| Formula | System | Theory | Voronoi spin population of the atom [electrons] |
|---|---|---|---|
| c-silicon | Ge(Si)-C(i) pair, charge -1, spin 1/2, about Cs symmetry, nucleus: Si with 4 Si at 2.36 to 2.43 Å, 5.72 Å from the atom with the most spin | DD-PBE0 on HSE06 geometries | 0.037 |